First-principles data

Calculations on rhombohedral MgZnO2 in R3m (at 10 gigapascals) with r2SCAN yield a dilatation ΔV/V of -6.110 %.
Calculations on Zr3Ti3C4 in C2 with optPBE-vdW yield a volume per atom of 13.9 Å³/atom.
With PBEsol, we obtain for trigonal La4Lu2O9 in P3m1 (remark: doubtful) a m_e* of 2.20 m₀.
With HISS, we obtain for hexagonal TiNi2Si in P63/mmc (fixed ScNi2Si cell) a calculated band gap of 0.00 eV.